First-principles data

1. Fe$_{3}$Ni$_{2}$ [No. 12], -2.4% biaxial strain in the (100) plane: PBEsol maximum distance from Ni to its first-shell neighbors 2.995 Å
2. CoNb$_{4}$P [No. 124]: MACE-MPA-0 (machine-learned potential) ΔE$_{f}$ -0.47 eV per atom